Relaxed structures from a DFT study of interstitial H at the Σ3 (111)[1-10] symmetric tilt grain boundary in diamond-cubic Si

They can include metastable forms and reference structures, such as a clean host or a free molecule. Learned potentials proposed many of the starting structures, and made any amorphous part.

A periodic cell (HSi180, charge -1), relaxed in r2SCAN:
181
Lattice="11.549 0 0 5.7745 10.0017 0 0 0 31.4711" pbc="T T T"
Si 3.86 1.103 1.204
Si 7.71 1.103 1.204
Si 11.559 1.103 1.205
Si 5.784 4.436 1.199
Si 9.634 4.437 1.203
Si 13.483 4.437 1.205
Si 7.711 7.772 1.199
Si 11.56 7.771 1.204
Si 15.409 7.771 1.203
Si 3.86 3.326 1.994
Si 7.709 3.326 1.992
Si 11.559 3.326 1.996
Si 5.788 6.658 1.987
Si 9.634 6.66 1.992
Si 13.485 6.66 1.996
Si 7.71 9.994 1.994
Si 11.559 9.993 1.996
Si 15.409 9.993 1.996
Si 7.71 3.326 4.346
Si 5.794 6.654 4.339
Si 9.634 6.659 4.346
Si 7.711 9.993 4.35
Si 3.861 3.324 4.35
Si 11.559 3.326 4.351
Si 13.486 6.658 4.352
Si 11.56 9.993 4.352
Si 15.412 9.992 4.352
Si 1.935 2.214 5.139
Si 5.786 2.215 5.137
Si 9.632 2.216 5.136
Si 3.87 5.55 5.128
Si 7.715 5.545 5.14
Si 11.557 5.55 5.136
Si 5.789 8.873 5.128
Si 9.635 8.881 5.137
Si 13.486 8.881 5.139
Si 1.933 2.216 7.497
Si 5.786 2.216 7.495
Si 9.632 2.223 7.491
Si 3.875 5.548 7.483
Si 7.731 5.536 7.499
Si 11.551 5.546 7.491
Si 5.793 8.869 7.483
Si 9.633 8.88 7.495
Si 13.485 8.881 7.497
Si 3.861 1.102 8.279
Si 7.712 1.104 8.28
Si 11.548 1.089 8.254
Si 5.798 4.438 8.283
Si 9.647 4.43 8.323
Si 13.491 4.454 8.254
Si 7.715 7.758 8.283
Si 11.559 7.768 8.28
Si 15.414 7.768 8.277
Si 11.539 1.043 10.595
Si 3.841 1.113 10.636
Si 7.7 1.112 10.64
Si 5.811 4.421 10.644
Si 13.526 4.486 10.595
Si 7.736 7.755 10.643
Si 11.546 7.775 10.64
Si 15.416 7.767 10.639
Si 9.778 4.354 10.685
Si 5.768 0.001 11.407
Si 3.859 3.338 11.406
Si 7.764 3.344 11.399
Si 9.645 6.603 11.399
Si 5.799 6.651 11.407
Si 13.483 6.679 11.404
Si 7.699 9.987 11.406
Si 15.392 9.985 11.404
Si 11.838 3.165 11.522
H 1.661 2.373 12.089
Si 1.919 0.004 13.761
Si 5.77 0 13.767
Si 9.629 0 13.767
Si 3.841 3.333 13.762
Si 7.696 3.328 13.757
Si 11.524 3.345 13.833
Si 5.779 6.663 13.765
Si 9.625 6.669 13.757
Si 13.474 6.66 13.767
Si 1.915 2.226 14.547
Si 5.769 2.228 14.549
Si 9.614 8.889 14.549
Si 13.475 8.887 14.549
Si 9.606 2.223 14.572
Si 3.856 5.551 14.554
Si 7.706 5.55 14.551
Si 11.537 5.568 14.572
Si 5.78 8.884 14.554
Si 1.936 2.214 16.925
Si 5.777 2.22 16.927
Si 9.625 2.215 16.944
Si 3.853 5.551 16.931
Si 7.704 5.551 16.929
Si 11.553 5.556 16.944
Si 5.779 8.887 16.931
Si 9.626 8.886 16.927
Si 13.477 8.886 16.928
Si 3.853 3.328 17.725
Si 7.701 3.33 17.724
Si 11.559 3.326 17.721
Si 5.779 6.663 17.72
Si 9.626 6.665 17.724
Si 13.48 6.666 17.726
Si 7.704 9.999 17.725
Si 11.551 9.998 17.717
Si 15.401 9.994 17.725
Si 3.856 3.33 20.078
Si 7.702 3.33 20.079
Si 11.553 3.33 20.076
Si 5.78 6.662 20.077
Si 9.627 6.664 20.079
Si 13.481 6.664 20.08
Si 7.704 9.994 20.078
Si 11.553 9.997 20.074
Si 15.403 9.994 20.08
Si 3.854 1.106 20.863
Si 7.704 1.106 20.863
Si 11.554 1.107 20.863
Si 5.779 4.441 20.868
Si 9.628 4.44 20.864
Si 13.478 4.44 20.863
Si 7.703 7.774 20.868
Si 11.553 7.775 20.863
Si 15.405 7.773 20.868
Si 3.856 1.106 23.22
Si 7.705 1.106 23.22
Si 11.554 1.106 23.22
Si 5.78 4.441 23.224
Si 9.629 4.44 23.221
Si 13.479 4.44 23.22
Si 7.704 7.773 23.224
Si 11.555 7.774 23.22
Si 15.405 7.773 23.224
Si 1.93 2.217 24.007
Si 5.78 2.217 24.009
Si 9.63 2.217 24.008
Si 3.855 5.551 24.011
Si 7.705 5.551 24.012
Si 11.555 5.551 24.008
Si 5.78 8.886 24.011
Si 9.63 8.885 24.009
Si 13.48 8.885 24.009
Si 1.932 2.217 26.364
Si 5.781 2.216 26.366
Si 9.631 2.216 26.365
Si 3.856 5.55 26.367
Si 7.706 5.55 26.368
Si 11.556 5.55 26.365
Si 5.781 8.885 26.367
Si 9.631 8.884 26.366
Si 13.481 8.884 26.366
Si 3.856 3.327 27.152
Si 7.707 3.327 27.153
Si 11.556 3.328 27.152
Si 5.781 6.662 27.153
Si 9.632 6.662 27.153
Si 13.48 6.662 27.153
Si 7.706 9.996 27.152
Si 11.556 9.996 27.153
Si 15.405 9.996 27.153
Si 3.857 3.326 29.507
Si 7.708 3.326 29.507
Si 11.557 3.327 29.508
Si 5.783 6.661 29.508
Si 9.634 6.661 29.507
Si 13.482 6.661 29.508
Si 7.708 9.996 29.507
Si 11.558 9.995 29.508
Si 15.407 9.995 29.508
Si 3.859 1.104 30.299
Si 7.708 1.104 30.299
Si 11.557 1.104 30.299
Si 5.783 4.437 30.296
Si 9.633 4.438 30.298
Si 13.482 4.438 30.299
Si 7.708 7.773 30.296
Si 11.558 7.772 30.299
Si 15.407 7.772 30.299

A periodic cell (HSi180, charge -1), relaxed in r2SCAN:
181
Lattice="11.549 0 0 5.7745 10.0017 0 0 0 31.4711" pbc="T T T"
Si 3.847 1.11 1.138
Si 7.698 1.107 1.129
Si 11.547 1.11 1.138
Si 5.769 4.446 1.13
Si 9.625 4.446 1.13
Si 13.471 4.445 1.138
Si 7.697 7.779 1.138
Si 11.548 7.778 1.137
Si 15.396 7.778 1.138
Si 1.923 -0.001 1.927
Si 3.848 3.333 1.923
Si 7.698 3.333 1.9
Si 11.547 3.334 1.923
Si 5.772 6.666 1.923
Si 9.623 6.666 1.923
Si 13.472 6.666 1.927
Si 11.548 10 1.923
Si 15.396 10 1.923
Si 7.7 3.332 4.245
Si 3.851 3.333 4.277
Si 11.547 3.334 4.278
Si 5.774 6.665 4.277
Si 9.625 6.665 4.277
Si 13.474 6.666 4.283
Si 7.699 10 4.283
Si 11.55 10 4.276
Si 15.396 10 4.277
Si 5.786 2.226 5.042
Si 9.614 2.227 5.044
Si 7.7 5.543 5.041
Si 1.925 2.224 5.06
Si 3.851 5.554 5.066
Si 11.548 5.554 5.066
Si 5.771 8.887 5.06
Si 9.627 8.887 5.06
Si 13.474 8.889 5.066
Si 1.925 2.225 7.416
Si 5.796 2.231 7.392
Si 9.604 2.232 7.395
Si 7.702 5.533 7.39
Si 3.852 5.554 7.423
Si 11.549 5.555 7.423
Si 5.772 8.888 7.416
Si 9.628 8.888 7.415
Si 13.475 8.889 7.423
Si 3.869 1.123 8.159
Si 7.7 1.111 8.204
Si 11.531 1.121 8.161
Si 5.778 4.442 8.203
Si 9.624 4.443 8.204
Si 13.475 4.445 8.205
Si 7.699 7.755 8.157
Si 11.551 7.777 8.205
Si 15.399 7.777 8.204
Si 3.908 1.145 10.5
Si 11.495 1.144 10.503
Si 7.7 7.711 10.498
Si 7.7 1.111 10.568
Si 5.777 4.444 10.565
Si 9.625 4.445 10.567
Si 13.476 4.449 10.563
Si 11.552 7.779 10.564
Si 15.398 7.778 10.562
Si 7.702 9.998 10.863
Si 3.849 3.34 11.353
Si 7.701 3.334 11.356
Si 11.554 3.34 11.356
Si 5.77 6.667 11.353
Si 9.631 6.668 11.355
Si 13.474 6.668 11.356
Si 11.552 9.997 11.355
Si 15.397 9.996 11.356
H 1.928 0 12.508
Si 5.775 0.012 13.716
Si 9.624 0.012 13.716
Si 3.86 3.334 13.714
Si 7.701 3.336 13.716
Si 11.541 3.335 13.716
Si 5.783 6.667 13.714
Si 9.617 6.668 13.716
Si 13.476 6.671 13.715
Si 1.922 0.009 14.092
Si 5.779 2.228 14.513
Si 9.623 2.227 14.513
Si 3.854 5.56 14.502
Si 7.699 5.556 14.513
Si 11.548 5.56 14.502
Si 13.475 8.895 14.502
Si 1.926 2.29 14.568
Si 5.722 8.864 14.567
Si 9.674 8.866 14.568
Si 1.927 2.243 16.929
Si 5.776 2.227 16.887
Si 9.627 2.225 16.887
Si 3.853 5.559 16.879
Si 7.7 5.559 16.888
Si 11.549 5.558 16.879
Si 5.761 8.883 16.929
Si 9.64 8.883 16.931
Si 13.476 8.895 16.879
Si 1.926 0.003 17.686
Si 5.787 0.008 17.687
Si 9.615 0.007 17.686
Si 3.862 3.345 17.689
Si 7.701 3.336 17.675
Si 11.541 3.343 17.686
Si 5.774 6.657 17.689
Si 9.626 6.657 17.688
Si 13.475 6.671 17.664
Si 1.926 0 20.043
Si 5.779 0.003 20.04
Si 9.62 0.003 20.039
Si 3.856 3.337 20.042
Si 7.7 3.334 20.033
Si 11.546 3.337 20.04
Si 5.776 6.662 20.042
Si 9.625 6.663 20.04
Si 13.474 6.669 20.023
Si 3.852 1.113 20.819
Si 7.7 1.115 20.825
Si 11.548 1.113 20.818
Si 5.779 4.444 20.827
Si 9.622 4.444 20.826
Si 13.475 4.448 20.814
Si 7.699 7.778 20.819
Si 11.551 7.779 20.813
Si 15.398 7.779 20.814
Si 3.85 1.113 23.172
Si 7.699 1.113 23.179
Si 11.547 1.113 23.172
Si 5.775 4.445 23.18
Si 9.622 4.445 23.179
Si 13.473 4.447 23.17
Si 7.698 7.778 23.173
Si 11.549 7.779 23.17
Si 15.397 7.779 23.17
Si 1.924 2.224 23.953
Si 5.773 2.222 23.961
Si 9.623 2.223 23.96
Si 3.848 5.557 23.955
Si 7.699 5.558 23.961
Si 11.549 5.558 23.955
Si 5.773 8.891 23.952
Si 9.624 8.891 23.953
Si 13.473 8.89 23.956
Si 1.923 2.223 26.308
Si 5.773 2.223 26.314
Si 9.623 2.223 26.314
Si 3.848 5.557 26.311
Si 7.698 5.558 26.314
Si 11.547 5.557 26.311
Si 5.773 8.891 26.308
Si 9.623 8.891 26.308
Si 13.472 8.89 26.311
Si 1.923 0.001 27.092
Si 5.772 0 27.094
Si 9.623 -0.001 27.094
Si 3.847 3.334 27.094
Si 7.697 3.334 27.095
Si 11.548 3.334 27.093
Si 5.772 6.67 27.094
Si 9.623 6.67 27.093
Si 13.472 6.669 27.094
Si 1.922 0 29.447
Si 3.846 3.333 29.447
Si 7.697 3.334 29.448
Si 11.549 3.333 29.447
Si 5.772 6.669 29.447
Si 9.622 6.669 29.447
Si 13.471 6.668 29.448
Si 11.545 10 29.447
Si 15.398 10.001 29.447
Si 3.846 1.111 30.236
Si 7.697 1.109 30.23
Si 11.547 1.111 30.236
Si 5.77 4.447 30.23
Si 9.624 4.446 30.23
Si 13.471 4.446 30.236
Si 7.697 7.779 30.235
Si 11.547 7.779 30.236
Si 15.396 7.779 30.236

A periodic cell (HSi180, charge -1), relaxed in r2SCAN:
181
Lattice="11.549 0 0 5.7745 10.0017 0 0 0 31.4711" pbc="T T T"
Si 3.85 1.118 1.191
Si 7.699 1.118 1.191
Si 11.549 1.118 1.191
Si 5.775 4.452 1.191
Si 9.624 4.452 1.191
Si 13.474 4.452 1.191
Si 7.699 7.786 1.19
Si 11.549 7.786 1.191
Si 15.399 7.786 1.191
Si 1.925 0.007 1.982
Si 5.775 0.007 1.983
Si 9.624 0.007 1.983
Si 3.85 3.341 1.982
Si 7.7 3.341 1.983
Si 11.549 3.341 1.982
Si 5.775 6.675 1.982
Si 9.624 6.675 1.982
Si 13.474 6.675 1.982
Si 1.925 0.007 4.337
Si 5.775 0.007 4.338
Si 9.625 0.007 4.338
Si 3.851 3.341 4.337
Si 7.7 3.341 4.339
Si 11.549 3.341 4.337
Si 5.775 6.675 4.337
Si 9.624 6.675 4.337
Si 13.474 6.675 4.337
Si 1.925 2.229 5.123
Si 5.775 2.23 5.126
Si 9.625 2.23 5.126
Si 3.851 5.564 5.123
Si 7.7 5.564 5.126
Si 11.549 5.564 5.123
Si 5.775 8.897 5.125
Si 9.624 8.897 5.126
Si 13.474 8.898 5.126
Si 1.926 2.231 7.479
Si 5.776 2.23 7.484
Si 9.625 2.23 7.484
Si 3.85 5.564 7.479
Si 7.7 5.564 7.484
Si 11.55 5.564 7.479
Si 5.775 8.898 7.483
Si 9.625 8.898 7.484
Si 13.475 8.898 7.484
Si 3.849 1.12 8.27
Si 7.7 1.119 8.275
Si 11.551 1.12 8.27
Si 5.774 4.454 8.27
Si 9.627 4.454 8.27
Si 13.475 4.453 8.266
Si 7.7 7.787 8.272
Si 11.55 7.785 8.27
Si 15.4 7.785 8.27
Si 3.85 1.123 10.627
Si 7.7 1.119 10.633
Si 11.55 1.123 10.627
Si 5.772 4.452 10.627
Si 9.629 4.452 10.627
Si 13.475 4.453 10.621
Si 7.7 7.787 10.631
Si 11.552 7.785 10.627
Si 15.397 7.785 10.627
Si 1.926 0.01 11.415
Si 5.771 0.006 11.413
Si 9.63 0.005 11.413
Si 3.846 3.345 11.418
Si 7.7 3.347 11.413
Si 11.555 3.345 11.417
Si 5.774 6.675 11.415
Si 9.626 6.675 11.415
Si 13.475 6.671 11.418
Si 1.925 0.014 13.773
Si 5.772 0.006 13.766
Si 9.627 0.006 13.766
Si 3.87 3.33 13.774
Si 7.699 3.346 13.766
Si 11.528 3.33 13.773
Si 5.77 6.673 13.773
Si 9.629 6.673 13.773
Si 13.474 6.699 13.774
Si 1.925 2.242 14.548
Si 3.841 5.559 14.548
Si 11.559 5.558 14.548
Si 5.776 8.898 14.55
Si 5.811 2.21 14.568
Si 9.586 2.209 14.568
Si 7.7 5.566 14.55
Si 9.623 8.898 14.55
Si 13.474 8.94 14.568
H 7.701 1.124 15.752
Si 1.923 2.243 16.928
Si 5.811 2.209 16.907
Si 9.581 2.207 16.906
Si 3.84 5.559 16.928
Si 7.699 5.566 16.927
Si 11.559 5.558 16.929
Si 5.775 8.898 16.927
Si 9.623 8.898 16.927
Si 13.473 8.942 16.907
Si 1.924 0.014 17.703
Si 5.771 0.006 17.71
Si 9.627 0.005 17.71
Si 3.87 3.33 17.702
Si 7.698 3.346 17.711
Si 11.524 3.328 17.702
Si 5.769 6.673 17.703
Si 9.629 6.673 17.703
Si 13.473 6.7 17.702
Si 1.924 0.01 20.061
Si 5.77 0.005 20.064
Si 9.629 0.005 20.064
Si 3.845 3.345 20.058
Si 7.699 3.348 20.064
Si 11.554 3.345 20.058
Si 5.773 6.675 20.061
Si 9.625 6.675 20.061
Si 13.474 6.671 20.058
Si 3.849 1.123 20.849
Si 7.699 1.119 20.843
Si 11.549 1.123 20.849
Si 5.771 4.452 20.849
Si 9.628 4.452 20.849
Si 7.699 7.787 20.845
Si 11.551 7.785 20.849
Si 15.396 7.785 20.849
Si 13.474 4.453 20.854
Si 3.848 1.12 23.206
Si 7.699 1.119 23.201
Si 11.55 1.12 23.206
Si 5.772 4.454 23.206
Si 9.625 4.454 23.206
Si 13.473 4.453 23.21
Si 7.699 7.787 23.204
Si 11.549 7.785 23.206
Si 15.398 7.785 23.206
Si 1.924 2.231 23.997
Si 5.774 2.23 23.992
Si 9.623 2.23 23.992
Si 3.849 5.564 23.997
Si 7.699 5.564 23.992
Si 11.549 5.564 23.997
Si 5.774 8.898 23.992
Si 9.624 8.898 23.992
Si 13.473 8.899 23.992
Si 5.774 2.23 26.35
Si 9.624 2.23 26.35
Si 13.473 8.898 26.35
Si 1.924 2.23 26.353
Si 3.849 5.564 26.353
Si 7.699 5.564 26.35
Si 11.548 5.564 26.353
Si 5.774 8.898 26.35
Si 9.623 8.898 26.35
Si 1.924 0.007 27.139
Si 5.774 0.007 27.137
Si 9.624 0.007 27.137
Si 3.849 3.341 27.139
Si 7.699 3.341 27.137
Si 11.548 3.341 27.139
Si 5.774 6.675 27.139
Si 9.623 6.675 27.139
Si 13.473 6.676 27.139
Si 1.925 0.007 29.494
Si 5.774 0.007 29.493
Si 9.624 0.007 29.493
Si 3.85 3.341 29.494
Si 7.699 3.341 29.493
Si 11.549 3.341 29.494
Si 5.775 6.675 29.494
Si 9.624 6.675 29.494
Si 13.474 6.675 29.494
Si 3.85 1.118 30.285
Si 7.699 1.118 30.285
Si 11.549 1.118 30.285
Si 5.774 4.452 30.285
Si 9.624 4.452 30.285
Si 13.473 4.452 30.285
Si 7.699 7.786 30.286
Si 11.549 7.786 30.285
Si 15.399 7.786 30.285

A periodic cell (HSi180, charge -1), relaxed in r2SCAN:
181
Lattice="11.549 0 0 5.7745 10.0017 0 0 0 31.4711" pbc="T T T"
Si 3.841 1.11 1.186
Si 7.691 1.11 1.185
Si 11.54 1.11 1.186
Si 5.765 4.444 1.185
Si 9.616 4.444 1.186
Si 13.465 4.444 1.186
Si 7.691 7.779 1.185
Si 11.541 7.779 1.185
Si 15.389 7.779 1.185
Si 1.916 -0.001 1.978
Si 5.766 -0.001 1.977
Si 9.615 -0.001 1.977
Si 3.841 3.333 1.978
Si 7.69 3.332 1.975
Si 11.54 3.333 1.978
Si 5.765 6.668 1.974
Si 9.616 6.668 1.975
Si 13.465 6.667 1.977
Si 1.914 0 4.333
Si 5.764 0 4.333
Si 9.613 0 4.332
Si 3.839 3.334 4.333
Si 7.688 3.333 4.33
Si 11.538 3.334 4.333
Si 5.762 6.669 4.328
Si 9.614 6.669 4.33
Si 13.463 6.668 4.332
Si 1.914 2.223 5.121
Si 5.764 2.223 5.12
Si 9.613 2.222 5.119
Si 3.839 5.557 5.119
Si 7.687 5.558 5.111
Si 11.538 5.558 5.119
Si 5.763 8.89 5.119
Si 9.614 8.891 5.12
Si 13.463 8.891 5.121
Si 1.912 2.224 7.479
Si 5.762 2.223 7.478
Si 9.61 2.224 7.476
Si 3.837 5.558 7.476
Si 7.684 5.559 7.465
Si 11.536 5.559 7.476
Si 5.762 8.891 7.476
Si 9.612 8.892 7.478
Si 13.461 8.892 7.479
Si 3.837 1.113 8.268
Si 7.686 1.112 8.268
Si 11.535 1.112 8.264
Si 5.764 4.448 8.261
Si 9.606 4.45 8.253
Si 13.461 4.448 8.264
Si 7.687 7.778 8.261
Si 11.537 7.781 8.268
Si 15.387 7.78 8.267
Si 3.835 1.114 10.626
Si 7.684 1.113 10.627
Si 11.534 1.113 10.62
Si 5.765 4.448 10.617
Si 13.459 4.448 10.62
Si 9.602 4.452 10.605
Si 7.687 7.777 10.617
Si 11.534 7.782 10.627
Si 15.386 7.781 10.626
Si 5.759 0.003 11.419
Si 9.61 0.002 11.412
Si 3.841 3.342 11.403
Si 7.688 3.337 11.412
Si 11.522 3.344 11.386
Si 5.763 6.668 11.41
Si 9.611 6.667 11.412
Si 13.46 6.67 11.412
Si 7.683 9.997 11.403
Si 11.505 3.353 13.733
Si 1.905 0.009 13.755
Si 5.753 0.007 13.778
Si 9.608 0.005 13.77
Si 3.826 3.337 13.755
Si 7.671 3.329 13.77
Si 5.763 6.668 13.768
Si 9.609 6.685 13.77
Si 13.457 6.67 13.77
Si 1.881 2.242 14.486
Si 5.739 2.226 14.568
Si 9.605 2.229 14.556
Si 3.836 5.558 14.55
Si 7.692 5.555 14.55
Si 11.529 5.561 14.556
Si 5.761 8.892 14.55
Si 9.599 8.911 14.568
Si 13.456 8.895 14.553
H 3.539 1.286 16.055
Si 2.213 2.051 16.782
Si 5.791 2.229 16.932
Si 9.687 2.237 16.936
Si 7.712 5.543 16.93
Si 11.562 5.486 16.936
Si 3.851 5.566 16.928
Si 5.762 8.876 16.928
Si 9.622 8.864 16.932
Si 13.462 8.891 16.93
Si 5.76 0.003 17.702
Si 9.619 0.004 17.699
Si 11.704 3.239 17.663
Si 7.736 3.314 17.701
Si 3.897 3.364 17.732
Si 9.654 6.638 17.701
Si 5.781 6.659 17.704
Si 13.462 6.662 17.699
Si 7.692 9.938 17.731
Si 11.555 3.325 20.02
Si 3.85 3.342 20.077
Si 7.711 3.332 20.059
Si 5.776 6.661 20.062
Si 9.627 6.65 20.059
Si 13.472 6.66 20.058
Si 7.688 9.988 20.076
Si 11.548 9.996 20.058
Si 15.4 9.999 20.058
Si 3.846 1.108 20.84
Si 7.699 1.108 20.843
Si 11.546 1.117 20.846
Si 9.641 4.43 20.846
Si 13.463 4.437 20.846
Si 11.547 7.773 20.843
Si 15.397 7.774 20.841
Si 5.784 4.439 20.851
Si 7.704 7.766 20.851
Si 3.846 1.107 23.199
Si 7.698 1.107 23.201
Si 11.544 1.108 23.202
Si 5.78 4.442 23.207
Si 9.626 4.439 23.203
Si 13.47 4.442 23.202
Si 7.7 7.768 23.207
Si 11.547 7.774 23.201
Si 15.398 7.774 23.2
Si 1.921 2.219 23.988
Si 5.772 2.217 23.988
Si 9.621 2.218 23.993
Si 7.703 5.549 23.998
Si 3.849 5.551 23.987
Si 11.546 5.553 23.993
Si 5.774 8.885 23.987
Si 9.622 8.887 23.988
Si 13.472 8.886 23.988
Si 1.921 2.219 26.345
Si 5.771 2.219 26.346
Si 9.62 2.219 26.349
Si 3.847 5.553 26.345
Si 11.545 5.554 26.349
Si 5.771 8.886 26.345
Si 9.62 8.887 26.346
Si 13.47 8.887 26.346
Si 7.697 5.552 26.353
Si 3.845 3.331 27.133
Si 7.695 3.329 27.137
Si 11.545 3.331 27.134
Si 5.771 6.664 27.135
Si 9.621 6.665 27.137
Si 13.47 6.664 27.134
Si 7.695 9.999 27.133
Si 11.545 9.998 27.133
Si 15.395 9.998 27.134
Si 3.844 3.332 29.489
Si 7.693 3.331 29.491
Si 11.543 3.332 29.49
Si 5.768 6.666 29.49
Si 9.619 6.666 29.491
Si 13.469 6.665 29.489
Si 7.693 10 29.489
Si 11.543 9.999 29.489
Si 15.393 9.999 29.489
Si 3.844 1.109 30.28
Si 7.693 1.108 30.281
Si 11.543 1.109 30.281
Si 5.768 4.443 30.28
Si 9.618 4.443 30.281
Si 13.468 4.443 30.281
Si 7.693 7.777 30.28
Si 11.543 7.777 30.28
Si 15.392 7.777 30.28

A periodic cell (HSi180, charge -1), relaxed in r2SCAN:
181
Lattice="11.549 0 0 5.7745 10.0017 0 0 0 31.4711" pbc="T T T"
Si 3.846 1.112 1.188
Si 7.696 1.112 1.188
Si 11.545 1.112 1.188
Si 5.771 4.446 1.188
Si 9.621 4.446 1.188
Si 13.47 4.446 1.188
Si 7.696 7.78 1.188
Si 11.546 7.78 1.188
Si 15.395 7.78 1.188
Si 1.921 0.001 1.979
Si 5.771 0.001 1.979
Si 9.621 0.001 1.98
Si 3.846 3.335 1.979
Si 7.696 3.335 1.979
Si 11.545 3.335 1.979
Si 5.771 6.669 1.98
Si 9.621 6.668 1.979
Si 13.47 6.669 1.98
Si 1.921 0.001 4.335
Si 5.771 0.001 4.335
Si 9.62 0.001 4.336
Si 3.846 3.335 4.335
Si 7.696 3.335 4.335
Si 11.545 3.335 4.335
Si 5.771 6.668 4.336
Si 9.62 6.668 4.335
Si 13.47 6.668 4.336
Si 1.921 2.223 5.12
Si 5.771 2.224 5.12
Si 9.62 2.224 5.123
Si 3.846 5.557 5.124
Si 7.696 5.557 5.123
Si 11.545 5.557 5.123
Si 5.771 8.891 5.124
Si 9.62 8.891 5.12
Si 13.47 8.891 5.124
Si 1.921 2.223 7.477
Si 5.77 2.223 7.477
Si 9.62 2.223 7.481
Si 3.846 5.558 7.482
Si 7.695 5.557 7.481
Si 11.545 5.557 7.481
Si 5.77 8.891 7.482
Si 9.62 8.892 7.477
Si 13.47 8.891 7.482
Si 3.846 1.112 8.264
Si 7.694 1.113 8.268
Si 11.546 1.113 8.268
Si 5.771 4.444 8.268
Si 9.62 4.446 8.27
Si 13.47 4.444 8.268
Si 7.697 7.781 8.268
Si 11.544 7.781 8.268
Si 15.395 7.78 8.272
Si 3.846 1.112 10.619
Si 7.692 1.111 10.625
Si 11.548 1.111 10.625
Si 5.768 4.444 10.625
Si 9.62 4.446 10.629
Si 13.472 4.444 10.625
Si 7.696 7.784 10.625
Si 11.544 7.784 10.625
Si 15.395 7.78 10.631
Si 1.925 0.004 11.415
Si 5.766 0.004 11.415
Si 9.62 0.006 11.41
Si 3.846 3.33 11.415
Si 7.694 3.334 11.413
Si 11.546 3.334 11.413
Si 5.775 6.666 11.41
Si 9.62 6.67 11.413
Si 13.465 6.666 11.41
Si 9.62 0.004 13.764
Si 7.69 3.332 13.771
Si 11.55 3.332 13.771
Si 3.845 3.36 13.771
Si 5.774 6.667 13.764
Si 9.62 6.674 13.771
Si 13.466 6.667 13.763
Si 7.674 9.991 13.771
Si 11.566 9.991 13.772
Si 1.931 2.218 14.546
Si 5.76 2.218 14.546
Si 9.62 2.225 14.547
Si 7.697 5.557 14.547
Si 11.544 5.557 14.547
Si 9.62 8.903 14.546
Si 3.846 5.601 14.566
Si 5.733 8.87 14.566
Si 13.507 8.87 14.566
H 15.396 7.776 15.738
Si 1.931 2.219 16.926
Si 5.76 2.218 16.926
Si 9.62 2.225 16.924
Si 3.846 5.603 16.904
Si 7.697 5.557 16.924
Si 11.544 5.557 16.924
Si 5.733 8.87 16.905
Si 9.62 8.904 16.926
Si 13.508 8.87 16.905
Si 9.62 0.005 17.707
Si 7.691 3.332 17.701
Si 11.55 3.332 17.701
Si 3.846 3.361 17.7
Si 5.774 6.668 17.708
Si 9.62 6.675 17.701
Si 13.466 6.668 17.708
Si 7.674 9.991 17.7
Si 11.566 9.991 17.7
Si 1.926 0.004 20.056
Si 5.766 0.004 20.056
Si 9.621 0.007 20.061
Si 3.846 3.33 20.056
Si 7.694 3.334 20.058
Si 11.547 3.334 20.058
Si 5.776 6.667 20.061
Si 9.621 6.671 20.058
Si 13.466 6.667 20.061
Si 7.692 1.111 20.846
Si 11.549 1.112 20.846
Si 5.768 4.444 20.846
Si 9.62 4.447 20.842
Si 13.473 4.444 20.846
Si 7.697 7.784 20.846
Si 11.545 7.784 20.846
Si 15.395 7.78 20.84
Si 3.846 1.113 20.852
Si 3.846 1.113 23.207
Si 7.695 1.113 23.203
Si 11.547 1.113 23.203
Si 5.771 4.445 23.203
Si 9.621 4.447 23.201
Si 13.471 4.445 23.203
Si 7.697 7.781 23.203
Si 11.544 7.781 23.203
Si 15.395 7.78 23.199
Si 1.922 2.224 23.994
Si 5.771 2.224 23.994
Si 9.621 2.224 23.99
Si 3.846 5.558 23.989
Si 7.696 5.558 23.99
Si 11.546 5.558 23.99
Si 5.771 8.892 23.989
Si 9.621 8.892 23.994
Si 13.471 8.892 23.989
Si 9.621 2.224 26.348
Si 3.846 5.558 26.347
Si 7.697 5.558 26.348
Si 11.546 5.558 26.348
Si 5.771 8.892 26.347
Si 13.471 8.892 26.347
Si 1.921 2.224 26.351
Si 5.772 2.224 26.351
Si 9.621 8.891 26.351
Si 1.921 0.001 27.137
Si 5.772 0.001 27.137
Si 9.621 0.001 27.135
Si 3.846 3.336 27.137
Si 7.696 3.335 27.137
Si 11.545 3.335 27.137
Si 5.771 6.669 27.135
Si 9.621 6.669 27.137
Si 13.471 6.669 27.135
Si 1.921 0.001 29.492
Si 5.772 0.001 29.492
Si 9.621 0.001 29.491
Si 3.847 3.335 29.492
Si 7.696 3.335 29.492
Si 11.546 3.335 29.492
Si 5.771 6.669 29.491
Si 9.621 6.669 29.492
Si 13.471 6.669 29.491
Si 3.846 1.112 30.283
Si 7.696 1.112 30.283
Si 11.546 1.112 30.283
Si 5.771 4.447 30.283
Si 9.621 4.446 30.283
Si 13.47 4.447 30.283
Si 7.696 7.78 30.283
Si 11.546 7.78 30.283
Si 15.395 7.78 30.283
